Simulation summary

a free-standing (001) film of 6 cation layers cut from polar orthorhombic (Pca21) Hf0.5Zr0.5O2, polar axis c, Hf and Zr in alternate planes, with 4 H2O taken up on each face per 26 Å² cell, faces named by its polarization as cut by r²SCAN on r²SCAN+rVV10 geometries (remark: not checked against measurements; the film left that phase as it relaxed, and what it became depends on the search; some molecules are loosely bound and turn easily; sensitive to the arrangement of H) => vacuum level step across the film (positive-polarization side minus negative-polarization side) 0.01 eV
Ge-doped wurtzite Al0.75Sc0.25N with Ge on 18.8% of cation sites and charge-compensating vacancies on 6.25% of cation sites, stress-free, one quasi-random Al24Sc12Ge9N48 cell, uniform polarization reversal through the layered hexagonal structure by r2SCAN (remark: the same calculation in r2SCAN+rVV10 missed its lab check; real films switch at far lower fields) => homogeneous-switching coercive field from the path's steepest slope, forward 21.2 MV/cm, intrinsic coercive field for backward switching, from the steepest slope of the energy path 22.6 MV/cm
an isolated pair of neutral Na and Os atoms, lowest electronic state found, head-on collision, by centre-of-mass energy by scalar-relativistic Hartree-Fock (remark: not checked against measurements) => closest-approach distance at 300 eV 0.752 angstrom, closest-approach distance at 1000 eV 0.533 angstrom, closest-approach distance at 3000 eV 0.3663 angstrom
the reaction W(CO)6(g) + 2 SiH3N(CH3)2(g) → WSi2(s) + 2 HN(CH3)2(g) + 6 CO(g) + 2 H2(g) by RPBE//rev-vdW-DF2 (remark: this method missed its lab check, putting depositions too far uphill) => electronic contribution to the reaction energy 3.61 eV, Gibbs free energy change at 200 °C for gaseous reactants and products each at 1 bar -1.07 eV, Gibbs free energy change at 300 °C for gaseous reactants and products each at 1 bar -1.98 eV, Gibbs free energy change at 400 °C for gaseous reactants and products each at 1 bar -2.88 eV
ion-pair production in the gas phase (e + SiFBr3 → SiBr3⁺ + F⁻ + e) by ωB97M-V//ωB97X-D3(BJ) (remark: not checked against measurements) => reaction threshold energy from thermochemistry at 0 K 10.63 eV
nickel monosilicide (space group #62), suspended (001)-oriented film, 1.11 nm in thickness,, 16 atomic layers, both faces Si-terminated and cut 0.59 Å above the next Ni layer, 300 K, current along [100] by r2SCAN (remark: not checked against measurements) => conductance per unit width in the ballistic limit 6.52 G₀/nm, area-normalized ballistic conductance 0.454 ×10¹⁵ S/m², ballistic conductance per unit area relative to bulk 0.701, σ/σ_bulk (same constant τ) 0.451
amorphous Si3N4 with 4.3 NH2 and 4.3 NH per nm², reaction N-H* + SiH3(nBu) → N-SiH2(nBu)* + H2 (SiH3(nBu) = butylsilane), 1.16 nm² cell by HSE06-D3(BJ)//r²SCAN+rVV10 (remark: not checked against measurements; its edge-sharing tetrahedra may be unusually reactive; one patch of a glass that a learned potential made; the slab has a lower form) => ΔE, separated reactants → adsorbed products -1.04 eV, overall energy change of reaction from isolated reactants to isolated products -0.96 eV, reaction energy for desorption of the gaseous product 0.08 eV
zero-bias junction of w-AlN(0001) with Ti-terminated TiN(111) on both sides, 6 cation planes thick, rock-salt TiN strained to fit the film, abrupt single-domain model by RPBE on r²SCAN+rVV10 geometries (remark: not checked against measurements; the film is so thin that its interfaces distort its middle; sensitive to spin) => electric field in the film perpendicular to the interfaces (positive in the polarisation direction) 2.1 MV/cm